Computed values

Within r2SCAN+rVV10 with HSE06 band edges, a Tl(0001) contact to SnS monolayer (remark: this method failed a lab check: a barrier's change between two contacts, against spectra) is found to have an n-type Schottky barrier height of 0.635 eV and a p-type Schottky barrier height of 1.50 eV.
Pnma PtGe(101) on F-43m BAs(110) was studied in r2SCAN+rVV10 with HSE06 band edges (remark: this method failed a lab check: a barrier's change between two metals on one substrate), where its n-type Schottky barrier height equals 1.55 eV and its p-type Schottky barrier height equals 0.205 eV.
Within r2SCAN+rVV10 with HSE06 band edges, a bcc W(110)/rhombohedral B6P(01-12) Schottky contact (remark: this method failed a lab check: a barrier's change between two metals on one substrate) is found to have an n-type Schottky barrier height of 1.22 eV and a p-type Schottky barrier height of 1.98 eV.
a fcc Au(111)/rhombohedral ZnPdF6(0001) Schottky contact was studied in r2SCAN+rVV10 with HSE06 band edges (remark: this method failed a lab check: a barrier's change between two metals on one substrate), where its n-type Schottky barrier height equals 0.785 eV and its p-type Schottky barrier height equals 3.12 eV.
Within r2SCAN+rVV10 with HSE06 band edges, a WC-type MoP(10-10)/rhombohedral CuRhO2(10-14) Schottky contact (remark: this method failed a lab check: a barrier's change between two metals on one substrate) is found to have an n-type Schottky barrier height of 1.30 eV and a p-type Schottky barrier height of 0.992 eV.
Within r2SCAN+rVV10 with HSE06 band edges, an orthorhombic TiGe2(010)/orthorhombic Ca2Ge(100) Schottky contact (remark: this method failed a lab check: a barrier's change between two metals on one substrate) is found to have an n-type Schottky barrier height of 0.294 eV and a p-type Schottky barrier height of 0.401 eV.
Within r2SCAN+rVV10 with HSE06 band edges, a hexagonal Mg(0001)/β-Lu2Si2O7(110) Schottky contact, lattice match 2 (remark: this method failed a lab check: a barrier's change between two metals on one substrate) is found to have an n-type Schottky barrier height of 1.51 eV and a p-type Schottky barrier height of 5.22 eV.
Within r2SCAN+rVV10 with HSE06 band edges, a fcc Al(110)/rhombohedral NaInSe2(10-14) Schottky contact (remark: this method failed a lab check: a barrier's change between two metals on one substrate) is found to have an n-type Schottky barrier height of 0.187 eV and a p-type Schottky barrier height of 1.59 eV.
a C49 ZrSi2(010)/cubic InAs(110) Schottky contact was studied in r2SCAN+rVV10 with HSE06 band edges (remark: this method failed a lab check: a barrier's change between two metals on one substrate), where its n-type Schottky barrier height equals -0.256 eV and its p-type Schottky barrier height equals 0.547 eV.
Within r2SCAN+rVV10 with HSE06 band edges, a TiTe2 contact to SnSe monolayer (remark: this method failed a lab check: a barrier's change between two contacts, against spectra) is found to have an n-type Schottky barrier height of 1.41 eV and a p-type Schottky barrier height of 0.140 eV.
Pm-3m ScAl3(110) on Pm-3m Ca3PN(110) was studied in r2SCAN+rVV10 with HSE06 band edges (remark: this method failed a lab check: a barrier's change between two metals on one substrate), where its n-type Schottky barrier height equals 0.534 eV and its p-type Schottky barrier height equals 1.08 eV.
Within r2SCAN+rVV10 with HSE06 band edges, a rock-salt NdTe(100)/chalcopyrite CuInTe2(110) Schottky contact, lattice match 2 (remark: this method failed a lab check: a barrier's change between two metals on one substrate; 4f levels left out) is found to have an n-type Schottky barrier height of 0.0674 eV and a p-type Schottky barrier height of 0.764 eV.
Within r2SCAN+rVV10 with HSE06 band edges, P-6m2 WN(0001) on Fdd2 PdF4(100) (remark: this method failed a lab check: a barrier's change between two metals on one substrate) is found to have an n-type Schottky barrier height of 1.47 eV and a p-type Schottky barrier height of 1.48 eV.
the Sb/Ga2AsP(110) interface was studied in r2SCAN with HSE06 band edges (remark: this method failed a lab check: a barrier's change between two contacts on one III–V crystal; this method failed a lab check: a barrier's change between two nitrides or other such compounds on Si or Ge), where its n-type Schottky barrier height equals 1.02 eV and its p-type Schottky barrier height equals 0.789 eV.
Within r2SCAN+rVV10 with HSE06 band edges, Pt(111) deposited on Sc2O3(110) is found to have an n-type Schottky barrier height of 3.10 eV.
Within r2SCAN with HSE06 band edges, the PtGa2/Cd2SeTe(110) interface (remark: this method failed a lab check: a barrier's change between two contacts on one III–V crystal; this method failed a lab check: a barrier's change between two nitrides or other such compounds on Si or Ge) is found to have an n-type Schottky barrier height of -0.000683 eV and a p-type Schottky barrier height of 1.10 eV.